According to r2SCAN, WC [P-6m2] (WC prototype, fully relaxed shear in the (11-20)[0001] slip system) has a shortest interatomic distance d(W–C) at the highest stress for pairs that were neighbours before straining of 2.07 Å and a d_max(W–C) at peak stress over pairs that are neighbors at zero strain of 2.46 Å. According to HSE06 ΔSCF on r2SCAN geometries, an O atom (neighbours Ga at 1.90 Å (which has 4 O), Zn at 2.00 Å (4 O), Zn at 2.08 Å (4 O), In at 2.45 Å (6 O), Zn at 2.50 Å (5 O)) in a-In–Ga–Zn–O with cation ratio In:Ga:Zn = 2:1:3 (defect-free, melt-quenched sample 4) (remark: not checked against measurements; a learned potential made the glass) has an O 1s core-level binding energy shift relative to the O average in the defect-free film of 0.48 eV. At the HSE06-D3(BJ)//r2SCAN+rVV10 level, the reaction Sn(CH3COO)3* + F* + CH3COOH(g) → Sn(CH3COO)4* + HF(g) at a top Sn atom (originally bonded to 6 F) on SnF4(001) (1.65 nm² cell) (remark: not checked against measurements) shows a ΔE of ligand uptake of -0.20 eV. According to LAK on r2SCAN geometries, an H atom (of a hydroxyl; nearest O at 0.971 and 2.60 Å; its O has Ga at 1.93 Å (which has 4 O), Zn at 2.09 Å (4 O)) at interstitial H (charge +1; as a hydroxyl; nearest metals Ga at 2.5 Å, Zn at 2.6 Å, In at 3.0 Å, Zn at 3.0 Å and Zn at 3.1 Å) in amorphous In-Ga-Zn oxide (In:Ga:Zn = 1:3:6) (remark: such values missed their lab check, which had only other elements; a learned potential made the glass) has a C_Q(²H) of 0.288 MHz and an asymmetry parameter of the nuclear quadrupole interaction of 0.04.